r2SCAN+rVV10 on r2SCAN geometries predicts that one impact of a neutral 6.8 eV Xe atom on bare Pt(111) surface (incident angle 45° (0° = normal), undeflected path 1.71 Å from one Pt and 0.47 Å from a second, both in the topmost layer, sample at 0 K, frame with the highest force on the projectile) (remark: not checked against measurements; one trajectory, not a mean) has a potential energy U, with U = 0 for the slab at rest and the projectile infinitely far away of 1.85 eV.

r²SCAN gives one impact of a neutral 35 eV Ar atom on bare (100) face of Si with tilted dimers in p(2×2) periodicity (incident along the normal, on a line that passes 1.79 Å from Si at the top and 0.84 Å from Si 1.4 Å below the top, slab at 0 K, at the moment of the greatest force on the projectile) (remark: not checked against measurements; one trajectory, not a mean) a potential energy U, with U = 0 for the slab at rest and the projectile infinitely far away of 11.69 eV.

r²SCAN predicts that one impact of a neutral 50 eV Ar atom on bare monoclinic HfO2(-111) (incident along the normal, aimed at a point 0.1 Å from the middle of the widest gap between the top atoms, on a line that passes 0.30 Å from O 2.0 Å below the top and 1.78 Å from Hf 1.5 Å below the top, slab at 0 K, at the moment of the greatest force on the projectile) (remark: not checked against measurements; one trajectory, not a mean) has a potential energy U, with U = 0 for the slab at rest and the projectile infinitely far away of 22.00 eV.

r²SCAN gives one impact of a neutral 15 eV He atom on bare W(100) surface (incident along the normal, on a line that passes 1.63 Å from W at the top and 1.06 Å from W 1.5 Å below the top, slab at 0 K, at the moment of the greatest force on the projectile) (remark: not checked against measurements; one trajectory, not a mean) a potential energy U, with U = 0 for the slab at rest and the projectile infinitely far away of 13.02 eV.

r2SCAN+rVV10 on r2SCAN geometries gives one impact of a neutral 56 eV Ar atom on (0001)-oriented graphite (incident along the normal, on a line that passes 0.70 Å from C at the top and 0.72 Å from C at the top, slab at 0 K, at the moment of the greatest force on the projectile) (remark: not checked against measurements; one trajectory, not a mean) a potential energy U, with U = 0 for the slab at rest and the projectile infinitely far away of 24.47 eV.